Computed values

With r2SCAN (on a learned potential's structure), we obtain for the O-doped Mo Σ5(310) GB (interstitial site 1) a specific resistance of 1.000 fΩ m².